DFT results

[DD-r²SCAN] cubic Y2O3, Bi(Y), lowest-energy configuration for each charge state (remark: not checked against measurements): algebraically smallest eigenvalue of Pij, the elastic dipole tensor, in the 0 charge state (positive if the crystal expands) = 4.4 eV, P2 (q = 0), elastic dipole tensor eigenvalue with P1 ≤ P2 ≤ P3 (positive for expansion) = 4.4 eV, maximum eigenvalue of the elastic dipole tensor Pij for q = 0 (positive = expansive) = 5.0 eV